{"formula": "I-42d ZnGeAs2(110) on F-43m BeTe(110)", "xc": "r²SCAN+rVV10", "remark": "not checked against measurements", "valence offset (film less substrate) [eV]": 0.30, "conduction offset (film less substrate) [eV]": -1.14}
{"formula": "trigonal La2O3(0001) on top of KLaTe2(10-14)", "xc": "r²SCAN+rVV10 with HSE06 band edges", "valence offset (film less substrate) [eV]": -2.03, "conduction offset (film less substrate) [eV]": 1.29}
{"formula": "BeAl2O4(101) on top of Si(100)", "xc": "r²SCAN+rVV10 with HSE06 band edges", "valence offset (film less substrate) [eV]": -4.23, "conduction offset (film less substrate) [eV]": 3.06}
{"formula": "F-43m InAs(110) on P-4m2 AlInAs2(112) [zincblende (110)], fit 2", "xc": "r²SCAN+rVV10", "remark": "not checked against measurements", "valence offset (film less substrate) [eV]": 0.17, "conduction offset (film less substrate) [eV]": -0.93}
{"formula": "MgCl2(0001) on top of Cu2ZnSiTe4(001)", "xc": "r²SCAN+rVV10 with HSE06 band edges", "valence offset (film less substrate) [eV]": -4.42, "conduction offset (film less substrate) [eV]": 1.70}
{"formula": "InGaP2(112) [zincblende (110)] on top of ZnGa2O4(110)", "xc": "r²SCAN+rVV10 with HSE06 band edges", "valence offset (film less substrate) [eV]": 2.85, "conduction offset (film less substrate) [eV]": 0.22}
{"formula": "Ge2Sb2Te5(0001) on top of SrN2O6(111)", "xc": "r²SCAN+rVV10 with HSE06 band edges", "valence offset (film less substrate) [eV]": 4.97, "conduction offset (film less substrate) [eV]": -0.48}
{"formula": "F-43m ZnS(100) on C2/c BiO2(100)", "xc": "r²SCAN+rVV10 with HSE06 band edges", "valence offset (film less substrate) [eV]": 1.49, "conduction offset (film less substrate) [eV]": 2.59}